DFT results

formula; space group; case; theory; remark; result; experimental value
Nb2Hf2C3; I4/mmm; -; PBEsol; -; "density of states within about 0.2 eV of the Fermi level 0.629 states/eV per atom; shear modulus (Hill average) 136.2 GPa; Young's modulus (Hill average) 343.3 GPa; elastic constant C11 446.8 GPa; elastic constant C12 150.7 GPa; elastic constant C13 117.6 GPa"; -
CuRu3; P4/mmm; -; PBEsol; without LO-TO splitting; top optical phonon 245 cm⁻¹; -
Mo2ZrCN2; P3m1; on the lattice of Hf2ZrCN2; WC; -; theoretical band gap 0.00 eV; -
Pb3Se2Te; P-3m1; -; PBEsol; without LO-TO splitting; top optical phonon 142 cm⁻¹; -
TlYTe2; R-3m; -; PBEsol; -; volume 32.8 Å³ per atom; -
Lu; P63/mmc; +2% uniaxial strain along [0001], other dimensions held; PBE; -; "density of states within about 0.2 eV of the Fermi level 1.790 states/eV per atom; mean Fermi velocity 2.865 10⁵ m/s; energy relative to the unstrained cell 3.555 meV/atom; uniaxial stress, positive in tension 1.722 GPa"; -
rock salt CaSe; Fm-3m; -; PBEsol; -; volume 25.2 Å³ per atom; -
HfWN; P3m1; -; r2SCAN; -; elastic Debye temperature 412.0 K; -
hexagonal La2O2S; -; +2.4% (0001) biaxial strain, out-of-plane dimension fixed; r2SCAN; -; theoretical smallest direct gap 3.544 eV; -
WC-type NbN; -; -; PBE; -; lowest optical phonon at the zone centre (negative if imaginary) 502.3 cm⁻¹; -
zinc-blende BP; F-43m; -; MS2; -; mean electron mass 0.32 electron masses; electron mass = 0.67 m_e (zincblende, 300 K)
AlB3N4; P-4m2; -0.75% biaxial strain in the (100) plane; PBE+D3(BJ); -; theoretical smallest direct gap 3.380 eV; -
YScIn2N4; P4mm; -; LDA; -; theoretical smallest direct gap 0.571 eV; -
epsilon-TiH2; I4/mmm; -; LDA; -; density of states within about 0.4 eV of the Fermi level 0.379 states/eV per atom; -
Hf2TiN3; P-3m1; in the unit cell of Hf2TiC3; LDA; -; density of states within about 0.2 eV of the Fermi level 0.367 states/eV per atom; -
Sr2ZnN2; I4/mmm; +0.75% biaxial strain in the (001) plane; PET-MAD-S 1.6 (machine-learned potential); -; "energy relative to the unstrained cell 0.924 meV/atom; mean in-plane stress, positive in tension 1.026 GPa"; -